{"compound": "Si(111) with a single hydrogen atom chemisorbed on each first-layer silicon atom", "system": "etch step (*Si)3Si• + ClF3(g) → (*Si)3SiF + ClF2(g) (the dangling bond taking F from ClF3), 1.15 nm² cell", "method": "HSE06-D3(BJ)//r2SCAN+rVV10 with a ωB97M-V cluster correction", "remark": "not checked against measurements; a structure isn't fully relaxed; other bonds change too", "E(separated products) − E(separated reactants) [eV]": -3.77}
{"compound": "m-O2Zr", "system": "Se dopant on an O site, charge +3, spin 1/2, on the O site with 3 Zr at a mean 2.09 Å, about C1 symmetry", "method": "r2SCAN on HSE06 geometries", "remark": "this charge is never the stable one", "N↑ − N↓ summed over all O atoms [electrons]": 0.48, "N↑ − N↓ summed over all Se atoms [electrons]": 0.46, "N↑ − N↓ summed over all Zr atoms [electrons]": 0.07}
{"compound": "gaseous Cr(C2Me2)(CO)3", "system": "name: (2-butyne)tricarbonylchromium", "method": "ωB97M-V//ωB97X-D3(BJ)", "remark": "not checked against measurements; a ground state's spin is unsure", "EA_ad [eV]": 1.69}
{"compound": "N dangling bond (backed by three Ga) with added OH near the interface of Al2O3 on GaN(0001)", "system": "1.3 Å into the GaN from interface 2, the N face, (000-1), of GaN against Al2O3", "method": "HSE06", "remark": "one site in one model; the site was built around H, so may be tight; a lower structure may be missing; its depth differs with its charge; not checked against measurements", "passivation reaction energy (negative if exothermic) exchanging atoms with O2 molecules and H2 molecules at a Fermi level at mid-gap of GaN [eV]": -1.46, "ΔE_pass for H2O → 1/2 H2 passivation (exothermic < 0), EF at midgap of GaN [eV]": 1.16}
{"compound": "NbSi2", "space_group": "P6_222, No. 180", "system": "Ir dopant on a Si site", "method": "r2SCAN", "remark": "not checked against measurements", "solution energy of Ir relative to bulk Ir and bulk Si [eV]": 1.37}
{"compound": "wurtzite AlN", "system": "complex formed by a S dopant on a N site and a native N interstitial, in its lowest form at each charge", "method": "r2SCAN", "remark": "the pair may not be bound; not checked against measurements", "V_rel (q = +1, EF = VBM) [Å3]": 18.3, "trace of the relaxation volume tensor for q = +1, EF at the CBM [Å3]": 25.0, "biaxial strain coefficient of the formation energy ((001) plane, tensile strain positive) in charge state +1, Fermi energy at the valence-band maximum [meV/%]": -322, "strain derivative of the defect formation energy for uniaxial stress along [100] (tensile strain positive), charge state +1, EF at the VBM, minimum over defect orientations [meV/%]": -146, "max ∂E_form/∂ε for [100] uniaxial stress, tension positive, maximum taken over orientations, charge state q = +1, εF = VBM [meV/%]": -53}
{"compound": "AlCu3", "space_group": "Pmmn, No. 59", "system": "free-standing wire, 0.98 nm across and running along [001],, with the a axis shorter than b, 28 atoms per repeat, as Al7Cu21", "method": "RPBE on rescaled r2SCAN geometries", "remark": "not checked against measurements", "energy ΔE above the bulk crystalline phase (T = 0 K) [eV/atom]": 0.449, "effective surface energy γ_eff at 0 K (excess energy per nominal area) [J m-2]": 1.40}
{"compound": "α-quartz SiO2(10-10) surface with 7.6 vicinal silanols/nm²", "system": "band of the O-H stretch of hydrogen-bonded OH bonded to Hf and Si (the higher in wavenumber of 2 such; one mode per cell) at the reacting site after the step O-H* + HfCl4 → O-HfCl3* + HCl, 1.3 nm² cell", "method": "PBEsol", "remark": "not checked against measurements; the product may have lower forms; rough, from few k-points", "total in-plane IR intensity per cell (both components added) [km/mol]": 43}
{"compound": "bare Mo(110)", "system": "band of the up-and-down vibration of H bonded to three Mo (mixed with the in-plane vibration of H bonded to three Mo; one mode per cell) at the reacting site before the step OMe* + H* → MeOH (earlier: MeOH dissociates at a bond to H), 1.1 nm² cell", "method": "r2SCAN+rVV10", "remark": "not checked against measurements", "infrared band strength per cell for out-of-plane polarisation [km/mol]": 0.6}
{"compound": "HfN", "space_group": "Fm-3m, No. 225", "system": "freestanding 2.99-nm-thick (111)-oriented thin film, 23 atomic layers, both faces Hf-terminated", "method": "RPBE on rescaled r2SCAN geometries", "remark": "a slightly lower magnetic state may exist", "g(EF), electronic density of states per atom at the Fermi level [states/(eV atom)]": 0.455}
{"compound": "gas-phase dissociation Mg(SiMe3)Cl⁺ → MgCl + SiMe3⁺", "method": "ωB97M-V//ωB97X-D3(BJ)", "remark": "not checked against measurements", "energy of dissociation at 0 K [eV]": 0.58}
{"compound": "single Ti atom adsorbed at a close-packed step of Ag(100)", "method": "RPBE", "remark": "the same calculation in r2SCAN+rVV10 missed its lab check on metal adatoms; the adatom is metastable, as it's lower once it enters or rearranges the surface", "adatom adsorption energy at the lower step edge, referenced to the isolated atom (negative if bound) [eV]": -2.797}
{"compound": "In vacancy in the interfacial region of pseudomorphic In0.5Ga0.5As on InP(001)", "system": "2.2 Å into the In0.5Ga0.5As from interface 1, at a site bonded to 4 As, Fermi level at the VBM of In0.5Ga0.5As, against tetragonal In", "method": "HISS", "remark": "one site in one model; the defect moves or rebonds away from this site; not converged with the cell's size; a hybrid's energy for a metal is a doubtful reference; not checked against measurements", "E_f (q = 0) [eV]": 4.01}
{"compound": "aqueous cleavage of the Si-H bond of Si-H on the dimer of a nine-atom cage cut from Si(100) and capped with H (a cluster model of silicon) by water (helped by NH3)", "system": "3 further explicit waters, etchant at 1 mol/L, an alternative to the lowest path found, associative path", "method": "ωB97M-V/SMD//B3LYP-D4", "remark": "this method missed its lab check", "effective activation Gibbs energy at 25 °C (maximum rise above the lowest preceding minimum, reactants included) [kJ mol⁻¹]": 111.4}
{"compound": "clean (0001) surface of ruthenium", "system": "gain peak (mostly the C-O stretch of CO bonded to Ru) in the infrared difference spectrum (after less before, reacting groups only, field normal to the surface, 20 cm-1 line width) of the step Ni(CO)4 → Ni(CO)3* + CO*, 1.0 nm² cell", "method": "r2SCAN+rVV10", "remark": "such values missed their lab check in r2SCAN+rVV10; the product may have lower forms", "wave number (harmonic) [cm^-1]": 2027}
{"compound": "carbon diffusion along the CSL heterointerface of Mo(110) and Ta-terminated TaN(0001) in the WC structure", "system": "matched at 15:14 surface cells, rotated by 0.4°, TaN strained by 1.4% and -0.7%", "method": "RPBE", "remark": "the same calculation in r2SCAN missed its lab check; an idealized interface", "solute segregation energy from the preferred site in bulk molybdenum (negative for binding) [eV]": -1.99}
{"compound": "an N vacancy with added 2 H near the interface of Si3N4 on Si(001)", "system": "0.3 Å into the amorphous Si3N4 from interface 1", "method": "TASK", "remark": "one site in one model; one charge is only metastable; the passivant doesn't stay bonded at the defect; a nearby site is lower; a lower state of another sort isn't counted; includes a wider rearrangement of the stack; the same calculation in HSE06 missed its lab check", "(+1/0) charge transition level above the Si VBM [eV]": 1.79}
{"compound": "Au interstitial in hydrogenated amorphous silicon nitride (a-SiN:H, 20 at.% H)", "system": "mean over cells' lowest sites", "method": "PBEsol on r2SCAN geometries", "remark": "not checked against measurements; the glass is a bond-switching model; the guest binds to a flaw of the glass in some cells; this method may prefer other sites", "(+/-) thermodynamic transition level above the valence band edge [eV]": 1.89}
{"compound": "In-Ga-O in the amorphous phase (In:Ga at. ratio 1:5)", "system": "Ga atom (bonded to 6 O at 1.88 to 2.24 Å), defect-free, quenched sample 8", "method": "LAK on r2SCAN geometries", "remark": "such values missed their lab check; a learned potential made the glass", "⁷¹Ga C_Q [MHz]": -23.1}
{"compound": "C_O + H near the interface of amorphous HfO2 on amorphous InGaZnO4", "system": "1.0 Å into the amorphous InGaZnO4 from interface 2", "method": "HSE06", "remark": "one site in one model; includes a wider rearrangement of the stack; the passivant doesn't stay bonded at the defect; an unsure charge correction; not checked against measurements", "H binding energy at fixed charge state q = +6 (free-atom reference, positive = bound) [eV]": 0.98, "H binding energy at fixed charge state q = +5 (free-atom reference, positive = bound) [eV]": 3.77, "hydrogen binding energy (positive when bound, relative to the free atom) for EF at the top of the valence band of amorphous InGaZnO4 [eV]": 4.95, "energy gain on capture of a free H atom (positive if bound), Fermi level at the centre of the a-InGaZnO4 gap [eV]": 3.64, "binding energy with respect to atomic H (positive = exothermic binding) at EF = EC of amorphous InGaZnO4 [eV]": 2.94}
{"compound": "fluorite CaF2", "system": "complex formed by a native F interstitial and an interstitial H atom, charge 0, C3v symmetry", "method": "r2SCAN", "H···F distance from the defect H atom to the nearest acceptor it points toward [Å]": 1.329, "F–H bond length at the defect [Å]": 0.994, "total spin moment m_spin [μ_B]": 0}
{"compound": "monoclinic HfO2", "space_group": "P2_1/c, No. 14", "system": "complex formed by an Al dopant on a Hf site and a Si dopant on a Hf site, charge 0, spin 1/2, about C1 symmetry, nucleus: Hf with 7 O at 2.02 to 2.29 Å, 2.15 Å from the atom with the most spin", "method": "DD-PBE0 on HSE06 geometries", "remark": "a lower, rearranged state exists; the isotropic part lacks core polarization", "isotropic hyperfine coupling constant of ¹⁷⁷Hf [MHz]": -10.8, "axial part (A∥ − A_iso)/2 of the ¹⁷⁷Hf hyperfine tensor [MHz]": 1.28}
{"compound": "tetragonal O3SrTi", "space_group": "I4/mcm, No. 140", "system": "Zn dopant on a Ti site, charge -1, spin 1/2, about C1 symmetry, nucleus: Zn with 6 O at 2.04 to 2.15 Å, part of the defect, 2.15 Å from the atom with the most spin", "method": "HSE06", "remark": "this charge is never the stable one; some of the distortion may be the host's own; the isotropic part lacks core polarization", "⁶⁷Zn principal hyperfine coupling constant (smallest in magnitude) [MHz]": -3.79, "intermediate-magnitude principal value of the ⁶⁷Zn hyperfine tensor [MHz]": -12.0, "⁶⁷Zn HFC tensor eigenvalue of greatest magnitude [MHz]": -12.4}
{"compound": "MgSe4Zn3", "space_group": "P-43m, No. 215", "system": "interstitial Cr atom, an ordered alloy", "method": "r2SCAN with HSE06 band edges", "remark": "a lower state may be missing; such peaks were too low in GaN", "PL peak position for radiative electron capture by the +2 charge state [eV]": 1.30}